Computed values

| crystal | space group | system | theory | result |
|---|---|---|---|---|
| MoIr | P-6m2, hexagonal | - | DFT (PBEsol) | lattice constant a 2.752 Å; unit-cell edge length c 4.426 Å; density ρ 16.48 g/cm3; average nearest-neighbor distance ⟨dNN⟩ 2.724 Å; minimum interatomic distance 2.724 Å |
| InAl3C3 | P-6m2, hexagonal | - | DFT (LDA) | lattice constant a 3.380 Å; unit-cell edge length c 9.376 Å |
| WMo2Si6 | C222 | P substituting for Si (next to 4 Mo, 5 Si and 1 W), 1 in 24 | DFT (r2SCAN) | lattice constant a 4.586 Å; b 7.930 Å; unit-cell edge length c 6.594 Å; average distance from the dopant site to its 10 nearest neighbors 2.615 Å; per-atom volume change ΔV/V0 0.086 % |
| SnSTe | P3m1 | Cl substituting for S (site 1 of 2), 1 in 8 | PBE+D3(BJ) | lattice constant a 3.897 Å; unit-cell edge length c 12.28 Å; average distance from the dopant site to its 3 nearest neighbors 2.826 Å; per-atom volume change ΔV/V0 1.604 % |
| NiGe | - | slab model of the (100) surface, thickness t ≈ 8 Å | DFT (PBEsol) | lattice constant a 3.460 Å; b 5.725 Å; average nearest-neighbor distance ⟨dNN⟩ 2.347 Å; out-of-plane distance between the outermost atoms 7.137 Å |
| TiSn3S8 | R-3m, rhombohedral | - | DFT (PBE) | lattice constant a 7.464 Å; unit-cell edge length c 17.54 Å |
| Ga2Al2N3P | P3m1 | - | DFT (PBEsol) | lattice constant a 3.296 Å; unit-cell edge length c 11.00 Å |
| Al6As | R-3m, rhombohedral | - | DFT (r2SCAN) | lattice constant a 8.235 Å; unit-cell edge length c 17.78 Å |
| AlP | Imm2, orthorhombic | substitutional sulfur on the phosphorus site (S_{P}), -1% (110) epitaxial strain, dopant fraction 1/16 | DFT (PBEsol) | lattice constant a 3.830 Å; b 3.897 Å; unit-cell edge length c 5.416 Å; average distance from the dopant site to its 4 nearest neighbors 2.428 Å; per-atom volume change ΔV/V0 -0.142 % |
| Fe2S3 | R-3c, rhombohedral | - | DFT (PBE) | lattice constant a 5.836 Å; unit-cell edge length c 14.01 Å |
| wurtzite SiC | - | substitutional antimony on the carbon site (Sb_{C}), substitution level 1/24 | DFT (r2SCAN) | lattice constant a 3.116 Å; unit-cell edge length c 5.137 Å; average distance from the dopant site to its 4 nearest neighbors 2.341 Å; per-atom volume change ΔV/V0 4.538 % |
| HfTiTe4 | P-3m1, trigonal | - | PBE+D3(BJ) | lattice constant a 3.782 Å; unit-cell edge length c 12.89 Å |